DFT results

[HSE06@PBE] cubic potassium hexabromorhenate [Fm-3m], +1% (111) biaxial strain (remark: not the ground state): calculated band gap = 2.57 eV
[PET-MAD-S 1.6 (machine-learned potential)] IGZO [R3m], uniaxial strain ∥ [11-20]: -3%, transverse dimensions constant: energy relative to the unstrained cell = 8.920 meV/atom, uniaxial stress, positive in tension = -8.385 GPa
[PBEsol] Ga2PCl [P3m1] (remark: doubtful: it includes the strain energy of another functional's geometry): energy of formation = -0.22 eV/atom
[PBE] Sc2Fe3CrSi4 [Pma2]: energy of formation = -0.64 eV/atom
[PBE] Ti3MoSi4 [Pm], +2% uniaxial strain along [010]: lattice constant a = 4.957 Å, lattice constant b = 3.740 Å, lattice constant c = 6.375 Å, density = 4.945 g/cm³, mean distance to the nearest neighbour = 2.486 Å, shortest distance from Mo to its first shell of neighbours = 2.543 Å
[PBEsol] BaPbZr2O6 [P4/mmm]: energy of formation = -2.96 eV/atom
[PET-OMat-S (machine-learned potential)] ZrHfInC [P-6m2] (remark: without LO-TO splitting): top optical phonon = 578 cm-1
[r2SCAN] NbZrV2Si4 [Pmm2], at 12 GPa: volume = 14.1 Å³/atom